DFT results

bare TiN(100), reaction [C6H6N]* + Ru(acac)2(CO)2 → [C6H6N]Ru(acac)2(CO)* + CO (Ru(acac)2(CO)2 = bis(acetylacetonato)dicarbonylruthenium) at a full inhibitor layer of aniline (bound by aniline → C6H6N* + ½ H2; 4.5 per nm²), 1.78 nm² cell, gas at 10 Pa
functional: transition-state theory on rev-vdW-DF2//r2SCAN+rVV10
remark: not checked against measurements; from a constrained structure, not a true saddle; the final products' energy is unknown; with estimated vibrations
log10 of the net rate per site in s⁻¹, ignoring competing reactions (150 °C): -73.8
log10 of the net rate per site in s⁻¹, ignoring competing reactions (250 °C): -60.7
log10 of the net rate per site in s⁻¹, ignoring competing reactions (350 °C): -51.7

OH-terminated monoclinic HfO2(-111) (2.3 terminal and 2.3 bridging OH nm⁻²), reaction O-H* + MoO2Cl2 → O-MoO2Cl* + HCl at a full inhibitor layer of (dimethylamino)trimethylsilane (bound by SiMe3(NMe2) + H* → SiC3H9* + C2H7N; 3.1 per nm²), in-plane cell area 1.31 nm², pressure of the gas 10 Pa
functional: transition-state theory on rev-vdW-DF2//r2SCAN+rVV10
remark: not checked against measurements; from a constrained structure, not a true saddle; the products lie above the transition state; with estimated vibrations
log10 of the net rate per site in s⁻¹, ignoring competing reactions (250 °C): -13.1
log10 of the net rate per site in s⁻¹, ignoring competing reactions (400 °C): -10.1
log10 of the net rate per site in s⁻¹, ignoring competing reactions (550 °C): -8.2

bare W(110), reaction Al(iBu)3 → Al(iBu)2* + iBu* (Al(iBu)3 = triisobutylaluminium) at a full inhibitor layer of butanethiol (bound by BuSH → C4H9S* + ½ H2; 6.1 per nm²), less one molecule per cell,, 1.48 nm² cell, gas at 10 Pa
functional: transition-state theory on optB88-vdW//r2SCAN+rVV10
remark: not checked against measurements; from a constrained structure, not a true saddle; the final products' energy is unknown; the inhibitors move aside, over an unknown barrier; the reference layer relaxed to a lower form; with estimated vibrations
log10 of the net rate per site in s⁻¹, ignoring competing reactions (150 °C): -73.6
log10 of the net rate per site in s⁻¹, ignoring competing reactions (250 °C): -60.2
log10 of the net rate per site in s⁻¹, ignoring competing reactions (350 °C): -51.2

amorphous SiO2 film surface with an areal OH density of 4.1/nm², reaction O-H* + AlH3(NMe3) → O-AlH2(NMe3)* + H2 (AlH3(NMe3) = trihydrido(trimethylamine)aluminium), in-plane cell area 1.45 nm², pressure of the gas 10 Pa
functional: transition-state theory on ωB97M-V//r2SCAN+rVV10
remark: r2SCAN+rVV10 missed its lab check on sticking probabilities; one patch of a glass that a learned potential made; the slab has a lower form
log10 of the net rate per site in s⁻¹, ignoring competing reactions (150 °C): 4.4
log10 of the net rate per site in s⁻¹, ignoring competing reactions (250 °C): 4.2
log10 of the net rate per site in s⁻¹, ignoring competing reactions (350 °C): 3.6
log10 of the net rate per site in s⁻¹, ignoring competing reactions (450 °C): 3.1

clean Cu(111), reaction C4H7O2* → C3H7* + CO2 at a full inhibitor layer of butanoic acid (bound by nPrCOOH → C4H7O2* + ½ H2; 6.1 per nm²), in-plane cell area 1.48 nm²
functional: transition-state theory on rev-vdW-DF2//r2SCAN+rVV10
remark: r2SCAN+rVV10 missed its lab check on layers' densities and losses; faster ways of decomposing weren't searched; with estimated vibrations
log10 of the net rate per site in s⁻¹, ignoring competing reactions (150 °C): -19.0
log10 of the net rate per site in s⁻¹, ignoring competing reactions (250 °C): -12.9
log10 of the net rate per site in s⁻¹, ignoring competing reactions (350 °C): -8.7
log10 of the net rate per site in s⁻¹, ignoring competing reactions (450 °C): -5.7